{"compound": "monoclinic CrCl3", "system": "nanosheet, 2 layers", "method": "rSCAN", "IP [eV]": 7.36}
{"compound": "CoFe", "space_group": "Cmme", "lab value": "CoFe (phase not stated): density = 8031 kg/m³", "method": "PBE", "lattice parameter a [angstrom]": 2.814, "lattice constant b [angstrom]": 4.028, "lattice parameter c [angstrom]": 8.034, "density ρ [g/cm3]": 8.372, "mean NN distance [angstrom]": 2.441, "minimum interatomic distance [angstrom]": 2.441}
{"compound": "MnP2GeSe6", "system": "neutral Se_P in a sheet, 30-atom cell", "method": "PBE", "computed widest band gap in the vicinity of the Fermi level [eV]": 0.289, "computed HOMO-LUMO energy gap ΔEHL [eV]": 0.000}
{"compound": "ordered In0.5Ga0.5Te", "space_group": "R-3m", "system": "As_Te, 12.5% As", "method": "PBE", "density of states within about 0.4 eV of the Fermi energy [states/eV per atom]": 0.369}